Crystal	System	Method	Remark	Core-level Ni 2p3/2 binding energy (from the Fermi level, calibrated to one measured line) [eV]
clean NiSi(010) surface (indexed in Pnma with b as the shortest axis)	surface Ni atom (bonded to 4 Si, and to I of the adsorbate; 0.2 Å above the adsorbate-free surface's top heavy atom; one of 2 alike) beside reacted HfI4 (split into HfI2 (on Ni and Si), I (on Ni) and I (on Si)), θ = 0.89 nm⁻²	RPBE ΔSCF on r2SCAN+rVV10 geometries	its lab check passed, but had no case like this; the thin slab distorts; the surface is metastable, as it has a lower form; its calibration, in a metal, may not carry over; other products may be lower	852.86